{"formula": "cubic Laves phase LaAl2", "sg": "Fd-3m", "xc": "r²SCAN", "high-energy cut-off of the phonon spectrum [meV]": 39}
{"formula": "SrSn", "sg": "Cmcm", "xc": "r²SCAN", "high-energy cut-off of the phonon spectrum [meV]": 19}
{"formula": "LaCoAl4", "sg": "Pmma", "xc": "r²SCAN", "high-energy cut-off of the phonon spectrum [meV]": 56}
{"formula": "LaZn5", "sg": "P6/mmm", "xc": "r²SCAN", "high-energy cut-off of the phonon spectrum [meV]": 29}
{"formula": "Nb2CS MAX phase", "sg": "P63/mmc", "xc": "r²SCAN", "high-energy cut-off of the phonon spectrum [meV]": 80}
{"formula": "L12 YPt3", "sg": "Pm-3m", "xc": "PBEsol+SOC", "high-energy cut-off of the phonon spectrum [meV]": 26}
{"formula": "Ba5Al5Pb", "sg": "P-6m2", "xc": "r²SCAN", "high-energy cut-off of the phonon spectrum [meV]": 38}
{"formula": "CaCu4P2", "sg": "P4_2/mnm", "xc": "r²SCAN", "high-energy cut-off of the phonon spectrum [meV]": 43}
{"formula": "Sc2O", "sg": "I4_1/amd", "xc": "r²SCAN", "high-energy cut-off of the phonon spectrum [meV]": 54}
{"formula": "zinc-blende CdTe", "sg": "F-43m", "case": "hole-type charge carriers", "xc": "PBEsol on HSE06 bands+SOC", "high-energy cut-off of the phonon spectrum [meV]": 20}
{"formula": "Ba3Al2Ge2", "sg": "Immm", "xc": "r²SCAN", "high-energy cut-off of the phonon spectrum [meV]": 45}
{"formula": "ScZr2N3", "sg": "Immm", "xc": "r²SCAN", "high-energy cut-off of the phonon spectrum [meV]": 68}
{"formula": "TiTa5Ir2", "sg": "P-4m2", "xc": "PBEsol+SOC", "high-energy cut-off of the phonon spectrum [meV]": 43}
{"formula": "B2 HfRu", "sg": "Pm-3m", "xc": "PBEsol+SOC", "high-energy cut-off of the phonon spectrum [meV]": 27}
{"formula": "ScMgRh4Al2", "sg": "P4/mmm", "xc": "r²SCAN", "high-energy cut-off of the phonon spectrum [meV]": 48}
{"formula": "beta-NbH", "xc": "r²SCAN", "high-energy cut-off of the phonon spectrum [meV]": 180}